Simulation summary

PBEsol on HSE06 geometries run on zinc-blende Si0.5Ge0.5, substitutional P impurity at the Ge site complexed with a substitutional Sb impurity at the Si site, an ordered alloy, charge +1, spin 1/2, about C3v symmetry, nucleus: Si with 4 Ge at 2.38 to 2.40 Å, 6.44 Å from the atom with the most spin, mean of 3 alike (remark: rough, as it's sensitive to the k-mesh; the isotropic part lacks core polarization) finished: isotropic ²⁹Si hyperfine parameter A_iso = -13.6 MHz, anisotropic ²⁹Si hyperfine constant b (A∥ = a + 2b) = -0.90 MHz